We ran r2SCAN meta-GGA on GdIrIn in P-62m (remark: metallic, and in good metals electrons carry most of the heat) and found that its Pugh's ratio B/G is 3.15, its speed of longitudinal sound waves is 3.73 km/s, its transverse elastic wave velocity v_t is 1.76 km/s, its average sound velocity is 1.98 km/s, its Debye temperature is 212 K and its minimum lattice thermal conductivity is 0.52 W m-1 K-1.
We ran r2SCAN+rVV10 on anti-K2NiF4-type Ba4As2O and found that its Pugh's ratio B/G is 1.80, its speed of longitudinal sound waves is 3.84 km/s, its transverse elastic wave velocity v_t is 2.17 km/s, its average sound velocity is 2.41 km/s, its Debye temperature is 225 K and its minimum lattice thermal conductivity is 0.45 W m-1 K-1.
We ran r2SCAN meta-GGA on Sc4InN3 in P63/mmc (remark: metallic, and in good metals electrons carry most of the heat) and found that its Pugh's ratio B/G is 1.37, its speed of longitudinal sound waves is 7.57 km/s, its transverse elastic wave velocity v_t is 4.61 km/s, its average sound velocity is 5.09 km/s, its Debye temperature is 626 K and its minimum lattice thermal conductivity is 1.6 W m-1 K-1.
When orthorhombic La4GaAl3 in Pmm2, No. 25 is calculated with r2SCAN meta-GGA (remark: metallic, and in good metals electrons carry most of the heat), the Pugh's ratio B/G is 2.79, the speed of longitudinal sound waves is 3.62 km/s, the transverse elastic wave velocity v_t is 1.78 km/s, the average sound velocity is 2.00 km/s, the Debye temperature is 193 K and the minimum lattice thermal conductivity is 0.42 W m-1 K-1.
When tetragonal Ba5Au2Sb in I4/mcm, No. 140 is calculated with r2SCAN meta-GGA (remark: metallic, and in good metals electrons carry most of the heat), the Pugh's ratio B/G is 2.78, the speed of longitudinal sound waves is 2.39 km/s, the transverse elastic wave velocity v_t is 1.18 km/s, the average sound velocity is 1.32 km/s, the Debye temperature is 116 K and the minimum lattice thermal conductivity is 0.23 W m-1 K-1.
We ran r2SCAN meta-GGA on hexagonal NiCu in P63/mmc, No. 194 (remark: metallic, and in good metals electrons carry most of the heat) and found that its Pugh's ratio B/G is 2.55, its speed of longitudinal sound waves is 5.61 km/s, its transverse elastic wave velocity v_t is 2.84 km/s, its average sound velocity is 3.19 km/s, its Debye temperature is 428 K and its minimum lattice thermal conductivity is 1.3 W m-1 K-1.
When triclinic Cr(SO4)F in P-1, No. 2 is calculated with r2SCAN+U, the Pugh's ratio B/G is 1.58, the speed of longitudinal sound waves is 5.76 km/s, the transverse elastic wave velocity v_t is 3.38 km/s, the average sound velocity is 3.74 km/s, the Debye temperature is 491 K and the minimum lattice thermal conductivity is 1.4 W m-1 K-1.
We ran r2SCAN+rVV10 on triclinic ZnGaAlTeSe3 in P1, No. 1 and found that its Pugh's ratio B/G is 1.69, its speed of longitudinal sound waves is 4.01 km/s, its transverse elastic wave velocity v_t is 2.30 km/s, its average sound velocity is 2.56 km/s, its Debye temperature is 259 K and its minimum lattice thermal conductivity is 0.55 W m-1 K-1.
When orthorhombic ScHfNi2 in Amm2, No. 38 is calculated with r2SCAN meta-GGA (remark: metallic, and in good metals electrons carry most of the heat), the Pugh's ratio B/G is 3.35, the speed of longitudinal sound waves is 4.55 km/s, the transverse elastic wave velocity v_t is 2.10 km/s, the average sound velocity is 2.37 km/s, the Debye temperature is 279 K and the minimum lattice thermal conductivity is 0.76 W m-1 K-1.
We ran r2SCAN meta-GGA on Zr5Bi in Cmmm (remark: metallic, and in good metals electrons carry most of the heat) and found that its Pugh's ratio B/G is 3.09, its speed of longitudinal sound waves is 4.13 km/s, its transverse elastic wave velocity v_t is 1.96 km/s, its average sound velocity is 2.21 km/s, its Debye temperature is 230 K and its minimum lattice thermal conductivity is 0.55 W m-1 K-1.
When trigonal SnGeSiO6 in P312, No. 149 is calculated with r2SCAN meta-GGA, the Pugh's ratio B/G is 1.72, the speed of longitudinal sound waves is 8.52 km/s, the transverse elastic wave velocity v_t is 4.88 km/s, the average sound velocity is 5.42 km/s, the Debye temperature is 759 K and the minimum lattice thermal conductivity is 2.3 W m-1 K-1.
We ran r2SCAN meta-GGA on Ni7Sn3 in C2/m (remark: metallic, and in good metals electrons carry most of the heat) and found that its Pugh's ratio B/G is 2.84, its speed of longitudinal sound waves is 5.10 km/s, its transverse elastic wave velocity v_t is 2.50 km/s, its average sound velocity is 2.80 km/s, its Debye temperature is 353 K and its minimum lattice thermal conductivity is 1.0 W m-1 K-1.
When Y5Al4 in C2/m is calculated with r2SCAN meta-GGA (remark: metallic, and in good metals electrons carry most of the heat), the Pugh's ratio B/G is 1.63, the speed of longitudinal sound waves is 5.31 km/s, the transverse elastic wave velocity v_t is 3.08 km/s, the average sound velocity is 3.42 km/s, the Debye temperature is 343 K and the minimum lattice thermal conductivity is 0.72 W m-1 K-1.
When cubic Pt2Ga in Fm-3m, No. 225 is calculated with r2SCAN meta-GGA (remark: metallic, and in good metals electrons carry most of the heat), the Pugh's ratio B/G is 3.79, the speed of longitudinal sound waves is 4.09 km/s, the transverse elastic wave velocity v_t is 1.81 km/s, the average sound velocity is 2.04 km/s, the Debye temperature is 239 K and the minimum lattice thermal conductivity is 0.66 W m-1 K-1.
We ran r2SCAN meta-GGA on tetragonal VNi12Ge3 in P4/mmm, No. 123 (remark: metallic, and in good metals electrons carry most of the heat) and found that its Pugh's ratio B/G is 2.16, its speed of longitudinal sound waves is 6.22 km/s, its transverse elastic wave velocity v_t is 3.33 km/s, its average sound velocity is 3.72 km/s, its Debye temperature is 498 K and its minimum lattice thermal conductivity is 1.5 W m-1 K-1.
When tetragonal TiV2W5 in I4/mmm, No. 139 is calculated with r2SCAN meta-GGA (remark: metallic, and in good metals electrons carry most of the heat), the Pugh's ratio B/G is 3.78, the speed of longitudinal sound waves is 4.88 km/s, the transverse elastic wave velocity v_t is 2.16 km/s, the average sound velocity is 2.44 km/s, the Debye temperature is 293 K and the minimum lattice thermal conductivity is 0.84 W m-1 K-1.